Simulation summary

At the PET-OMat-S (machine-learned potential) level, RuAsSb [Pmn21] shows a ΔEf of -0.3 eV atom⁻¹. At the MS2 level, BaCu2O2 [I41/amd] shows a calculated minimum vertical band gap of 1.463 eV. At the DFT-r2SCAN level, Tl3SbS3 [R3m] shows an atomic volume of 29 A^3/atom. According to DFT-PBEsol, copper gallium oxide (CuGaO2) [P3m1] has a DOS within ~0.2 eV of EF of 0.412 states/eV per atom, a mean Fermi velocity ⟨vF⟩ of 1.353 10⁵ m/s, a spin polarization near the Fermi level of -15.70 % and a largest atomic spin magnetic moment of 0.090 μ_B.